Within WC, SrAuZnGa in No. 160 (remark: without LO-TO splitting) is found to have a top optical phonon of 206 cm⁻¹.
HfNb2WO10 in P4mm was studied in HSE06, where its calculated smallest direct gap equals 3.177 eV.
Ga2Al2N3P in P3m1 (+1.6% uniaxial strain along [1-100]) was studied in HISS, where its density of states within about 0.2 eV of the Fermi level equals 0.010 states/eV per atom.
Within PET-OMat-S (machine-learned potential), ScZr₄TaSi₄ in No. 83 is found to have a shear modulus (Hill average) of 84.20 GPa, a Young's modulus (Hill average) of 208.7 GPa, an elastic constant C11 of 251.3 GPa, an elastic constant C12 of 71.35 GPa, an elastic constant C13 of 90.79 GPa and an elastic constant C33 of 195.7 GPa.
RbPN₂ in No. 227 was studied in MN12-SX, where its calculated band gap equals 4.55 eV.
Within HSE06, NbAuIn₂ in No. 123 is found to have a volume of 19.2 Å³ per atom.
Within HSE06, Mg₅CdTe₆ in No. 6 is found to have a volume of 34.0 Å³ per atom.
aluminium niobate in No. 119 (+1% isotropic strain within the (001) plane) was studied in HSE06+BSE, where its binding energy of the lowest direct exciton equals 0.536 eV, its energy of the lowest bright exciton equals 2.701 eV and its refractive index at 589 nm with excitons equals 2.304.
ScInN2 in R3m (+1.5% uniaxial strain along [0001]) was studied in vdW-DF-cx, where its energy relative to the unstrained cell equals 1.851 meV/atom and its uniaxial stress, positive in tension equals 2.659 GPa.
Mg₂InSc₃Cu₆ in No. 71 was studied in PET-OMat-S (machine-learned potential), where its volume equals 16.4 Å³ per atom.
Within HSE06, zinc metagermanate ilmenite (+1.5% isotropic strain within the (112̄0) plane) is found to have a calculated smallest direct gap of 4.383 eV.
Within PBEsol, Ga₂SbBi in No. 122 is found to have an elastic constant C44 of 32.02 GPa, a Poisson's ratio (Hill average) of 0.270, a longitudinal speed of sound in a polycrystal of 3.510 km/s, a transverse speed of sound in a polycrystal of 1.971 km/s and an elastic Debye temperature of 210.0 K.